* LaPd2Sb2 (P4/nmm, tetragonal), point defect Pb_Sb (4-fold site), 12.5% Pb doping: r2SCAN meta-GGA a-axis lattice constant 4.653 Å, c 10.68 Å, doped-site bond distance d_avg, averaged over the 4 nearest neighbours 2.765 Å, ΔV/V (per-atom volumes) 0.584 %
* WC-type tantalum carbide: PET-MAD-S 1.6 (machine-learned potential) enthalpy of formation -0.29 eV per atom; vs experimental value: TaC (cubic face-centered, Fm-3m): formation enthalpy = -34 kcal/mol
* GeSi5 (Imm2), (100) surface, 3.9 Å film, hydrogen-capped: SCAN valence band maximum below the vacuum level 5.31 eV
* TaFeP (Pnma, orthorhombic): DFT-LDA enthalpy of formation -1.04 eV per atom
* TaWS4 (P-6m2, hexagonal), point defect Nb_Ta, 1 of 4 replaced: PET-MAD-S 1.6 (machine-learned potential) (remark: doubtful: it includes the strain energy of another functional's geometry) ΔE_sub 0.03 eV
* Mo2SeTe3, sheet: HSE06 hybrid DFT (remark: doubtful: the k-points may have missed a band edge, or a crossing of bands) theoretical bandgap 0.24 eV
* Sc2InGaN4 (Cmmm, orthorhombic): DFT (PBE) theoretical max. energy gap near EF 0.402 eV, theoretical gap between the highest occupied and lowest unoccupied levels 0.402 eV
* CoNiB2 (Amm2, orthorhombic): DFT (PBEsol) bulk elastic modulus 303 GPa
* wurtzite GaAs (P63mc), (10-10) surface, 13.9 Å film: PBE0@PBE electron affinity χ 3.45 eV; vs experimental value: GaAs (cubic, F-43m): electron affinity = 4.07 eV
* wurtzite aluminum arsenide(11-20) surface (P6_3mc, hexagonal), film thickness 10.0 Å: RPBE valence band maximum below the vacuum level 5.25 eV; vs experimental value: AlAs (F-43m): ionisation energy = 6 eV
* CuSe (F-43m), (110) surface, 7.6 Å film: DFT (PBEsol) surface energy σ 0.51 J/m²
* Ti3CrN4 (P4/mmm, tetragonal), point defect B_N (next to 6 Ti), 1 of 16 replaced: r2SCAN meta-GGA N(E) within ~0.4 eV of EF 0.353 states/eV per atom, electron spin polarization in an energy window around EF 3.22 %, net spin magnetic moment per cell 10.74 Bohr magnetons, largest single-site spin moment (m_max) 2.714 Bohr magnetons